Calculated properties

ωB97X-D3(BJ) run on gaseous SH(OMe)⁺, doublet, cation of: hydrido(methoxo)sulfur finished: S–H distance (center to ligand) = 1.354 Å, interatomic distance d(S-O) = 1.556 Å, H–S–O angle = 96 °
GGA-PBEsol run on scandium-doped wurtzite GaN, 41.7% of cation sites, column-ordered along the c direction, supercell of Ga₂₈Sc₂₀N₄₈, σij = 0 for all components (remark: not checked against measurements) finished: kt² = 12.7 %
LDA run on calcium- and zirconium-codoped wurtzite Al₀.₇₅Sc₀.₂₅N, with 2.08% and 2.08% of cation sites occupied, respectively, fully relaxed, one Al₃₄Sc₁₂ZrCaN₄₈ SQS, uniform switching through the layered hexagonal (P6_3/mmc) structure (remark: not checked against measurements) finished: polarization switching barrier = 77.7 meV per formula unit, E_reversed − E_initial (dopants fixed in place) = 9.4 meV per formula unit, spontaneous polarization Ps (half the switched charge along c) = 113.6 μC/cm2
RPBE ΔSCF on r2SCAN+rVV10 geometries run on bare RuAl(110), C atom (bonded to 3 H and N; one of 2 alike) of intact adsorbed HNMe2, coverage 1.00 per nm² (remark: not checked against measurements) finished: core-level C 1s binding-energy shift (relative to C bonded to 3 H and N in gaseous HNMe2, after adding the adsorbate-free surface's work function) = -0.96 eV
DD-PBE0 on r2SCAN geometries run on an extra Mo atom in phosphosilicate glass with one P to eight Si, Fermi level at mid-gap (remark: not checked against measurements; the glass is a bond-switching model; no lower charge was tried) finished: energetically favoured charge state = 2 e
ωB97M-V without VV10//ωB97X-D3(BJ) run on gaseous TaClBr4, name: tetrabromochlorotantalum (remark: not checked against measurements) finished: mean static electronic polarizability volume α′ = 21.9 Å³
HSE06 on r2SCAN+rVV10 geometries run on two-layer InSe in parallel orientation (lower layer AbbA, upper layer BccB), -1% in-plane biaxial strain, sites labeled bottom to top, uppercase for anions and lowercase for cations (remark: not checked against measurements) finished: E_VBM relative to the top-surface vacuum level, at k = Γ + 0.19(K − Γ) = -6.223 eV, layer 1 character of the valence-band maximum (bottom layer = 1) = 50 %, layer 2 character of the valence-band maximum (bottom layer = 1) = 50 %, conduction band edge at Γ with respect to the vacuum level above the slab = -4.164 eV, layer 1 contribution to the CBM (layers counted from the bottom) = 49 %, layer 2 contribution to the CBM (layers counted from the bottom) = 51 %
PBEsol on r2SCAN geometries run on substitutional Ir on the Ti site in amorphous TiSi, averaged over the different sites (remark: not checked against measurements; a learned potential made the glass; sites were chosen for an easy hop of the host's atom) finished: Em into a neighbouring V_Ti = 0.79 eV